compound	case	theory	remark	energetically favored charge state with EF at the VBM of silicon [e]	stable charge state at the Si CBM [e]
near-interface H interstitial in Si3N4/Si(001)	4.3 Å from interface 2 in a-Si3N4, bonded to 1 N for q = +1 and to 1 Si for q = -1	r2SCAN meta-GGA	one site in one model; shallow levels aren't counted	1	-1
trivalent silicon defect bonded to two Si atoms and one O atom near the interface of La-doped HfO2/SiO2 on Si(001)	0.4 Å from the bottom SiO2/Si(001) interface (interface 4), on the Si side	HSE06 hybrid DFT	one site in one model; shallow levels aren't counted	1	0.00
Si dangling bond (backed by three Si) near the interface of SiO2 on Si(001) under 1.5% biaxial compression	0.9 angstroms inside the silicon from interface 2	HSE06 hybrid DFT	one site in one model; shallow levels aren't counted	0.00	-1
an N vacancy near the interface of Si4O5N2 on Si(001)	0.1 Å into the amorphous Si4O5N2 from interface 2, at a site bonded to 3 Si	TASK	one site in one model; shallow levels aren't counted; the defect moves or rebonds away from this site; includes a wider rearrangement of the stack	1	-1
Si vacancy near the HfO2/Si(001) interface	1.7 Å into the silicon beneath its HfO2-covered top (001) surface (interface 1), position bonded to 4 Si	HSE06 hybrid DFT	one site in one model; shallow levels aren't counted; includes a wider rearrangement of the stack; the carrier is trapped on other atoms nearby	2	-2
an O vacancy near the interface of Al2O3 on Si(001)	6.7 Å into the amorphous Al2O3 from interface 1, the upper (001) face of Si against Al2O3, at a site bonded to 3 Al	TASK	one site in one model; shallow levels aren't counted; includes a wider rearrangement of the stack; a lower structure may be missing	2	0.00